Simulation summary

When LaRhPdAl2 [P4/nmm] is calculated with r2SCAN, the volume is 19 A^3/atom.